First-principles data

According to r2SCAN meta-GGA, Ti4Zn3Ga (Pmmm) has a logarithmic volume derivative of the magnetic moment of 0.86 and a K of 117 GPa.
According to r2SCAN meta-GGA, Ni4IrPt3 (C2/m) has a logarithmic volume derivative of the magnetic moment of 1.31 and a K of 240 GPa.
According to r2SCAN meta-GGA, CaRhSb2 (P4/nmm) has a logarithmic volume derivative of the magnetic moment of 5.58 and a K of 51.1 GPa.
According to r2SCAN meta-GGA, ordered Ta0.5Nb0.5Mn2 (F-43m) has a logarithmic volume derivative of the magnetic moment of 2.87 and a K of 111 GPa.
At the r2SCAN meta-GGA level, La2Fe2Ge2N (C2/m) shows a logarithmic volume derivative of the magnetic moment of 0.84 and a K of 80.1 GPa.
According to r2SCAN meta-GGA, Y3C (R-3m) has a logarithmic volume derivative of the magnetic moment of 0.89 and a K of 51.5 GPa.
At the r2SCAN meta-GGA level, Ba3Rh4Cu2 (C2/m) shows a logarithmic volume derivative of the magnetic moment of 3.45 and a K of 67.0 GPa.
According to r2SCAN meta-GGA, FeCoRh6 (P4/mmm) has a logarithmic volume derivative of the magnetic moment of 0.71 and a K of 248 GPa.
According to r2SCAN meta-GGA, La2Co3Si (R-3m) has a logarithmic volume derivative of the magnetic moment of 9.57 and a K of 82.0 GPa.
At the r2SCAN meta-GGA level, Zr2Fe3Ni4 (C2/m) shows a logarithmic volume derivative of the magnetic moment of 1.20 and a K of 161 GPa.
At the r2SCAN+U level, double perovskite lanthanum nickel manganite (P21/c) shows a logarithmic volume derivative of the magnetic moment of 0.22 and a K of 167 GPa.
At the r2SCAN meta-GGA level, MnCuAl2 (P4/mmm) shows a logarithmic volume derivative of the magnetic moment of 1.06 and a K of 115 GPa.